diffusion of the pair of substitutional P and a vacancy on Si sites along the (113) twin boundary in C54 TiSi2, conventional cell with a the shortest and c the longest edge / r²SCAN (remark: not checked against measurements) / migration barrier (along [1-10]): 1.30 eV / migration barrier in the easiest direction minus the bulk's: 0.68 eV / migration barrier in the easiest direction minus the bulk's, plus the segregation energy: -1.08 eV